Computed values

compound & case & functional & shortest bond from adsorbate Br to surface Cu [Å] \\
\hline
BrF3 on the bare copper (111) surface & coverage 1.14 per nm², reacted: split into Br (on Cu) and 3 × F (on Cu), 3 Br-F bonds opened & vdW-DF2 & 2.58 \\